DFT results

trigonal CdHgSTe [#156] was studied in PET-OMat-S (machine-learned potential), where its lowest zone-centre optic mode frequency (negative when imaginary) equals 16.61 cm-1.
rhombohedral NaBiSe$_2$ [#166] was studied in r2SCAN, where its calculated minimum direct band gap equals 1.593 eV.
trigonal Li$_2$FeO$_2$ [#164] was studied in revTPSS, where its magnetization M equals 0.80 Bohr magnetons per atom.
Within MS2, trigonal Ga$_2$PI [#156] (remark: doubtful: it includes the strain energy of another functional's geometry) is found to have an E$_f$ of -0.09 eV/atom.
Within PBEsol, tetragonal MoAl$_2$ [#139] is found to have a lowest zone-centre optic mode frequency (negative when imaginary) of 247.7 cm-1.
A sheet of SbVS4 (on the lattice of SbVSe4) was studied in LDA, where its magnetization M equals 0.00 Bohr magnetons per atom.
Within PBEsol, W2C [Pbcn] (-1.6% uniaxial strain along [001]) is found to have a volume per atom of 12.2 A^3/atom.
trigonal KAgBr$_2$ [#164] (under 1 GPa pressure) was studied in PET-OMat-S (machine-learned potential), where its volume per atom equals 29.3 A^3/atom.